Simulation summary

cubic GaAs (space group F-43m), brittle cleavage on a (110) plane containing an interstitial hydrogen layer, 8.8 H/nm² (2 per primitive 2D cell) in the cleavage plane, charge-neutral cell, interlayer spacing of 2.00 Å at the cut, both faces terminated by Ga and As / PBEsol on rescaled r2SCAN geometries (remark: not checked against measurements; the guests' form in the crystal is probably only metastable) / change in relaxed work of separation per H atom (bulk-to-surface segregation energy, negative if embrittling) -0.54 eV / relative change in relaxed work of separation with respect to the pure crystal -55.3 % / ideal work of separation to form two relaxed surfaces 0.617 J/m^2